First-principles data

In2Al2S5O (C2) / DFT-PBEsol / mean distance from O to its 2 nearest neighbours 2.046 Å / mean distance from S to its 2 nearest neighbours 2.401 Å
GeSiN2O (Cm, monoclinic) / DFT-PBE / mean distance from O to its 2 nearest neighbours 1.711 Å